Computed values

IGZO (ZnInGaO4) (R3m), scandium-on-indium substitution (Sc_{In}), chemically ordered cell with 1 × 10²⁰ neutral defects per cm³, at 300 K within the relaxation time approximation by r2SCAN + T-matrix and Boltzmann transport (remark: this method missed its lab check; the real, disordered material conducts heat much less well) -> phonon mean free path (below which 50% of the heat is carried) 160 nm
the reaction Pt(CH2CHCH2)2* + O* → Pt(CH2CHCH2)(CH2CHCH)* + OH* on Pt(111) by RPBE//rev-vdW-DF2 (remark: this method puts whole depositions too far uphill) -> reaction energy (each species adsorbed separately) 0.00 eV
non-crystalline Na2Si2O5, one triplet O2 molecule, solute at rest in its lowest-energy site in one amorphous cell, centred 2.32 Å from the nearest atom of the solute-free host, minimum solute–host separation r(O–Na) = 2.45 Å by r2SCAN+rVV10 (remark: a learned potential made the glass; the search can miss sites where the gas takes an electron or reacts) -> harmonic wavenumber of the guest with the glass held still (highest mode) 1590 cm-1, harmonic wavenumber of the guest with the glass held still (2nd highest mode) 200 cm-1, harmonic wavenumber of the guest with the glass held still (3rd highest mode) 160 cm-1, harmonic wavenumber of the guest with the glass held still (4th highest mode) 140 cm-1, harmonic wavenumber of the guest with the glass held still (5th highest mode) 120 cm-1, harmonic wavenumber of the guest with the glass held still (6th highest mode) 60 cm-1
cubic yttrium(III) oxide (Ia-3), zirconium-oxygen pair (Zr_{Y}–O_{i}), charge 0, spin 1/2, on the Y site with 6 O at a mean 2.28 Å, about C1 symmetry, nucleus: Y with 6 O at 2.25 to 2.30 Å, 4.15 Å from the atom with the most spin by DD-PBE0 on HSE06 geometries (remark: this charge is never the stable one; the isotropic part lacks core polarization) -> isotropic ⁸⁹Y hyperfine coupling a -4.08 MHz, axial ⁸⁹Y hyperfine coupling b (A∥ = a + 2b) -1.50 MHz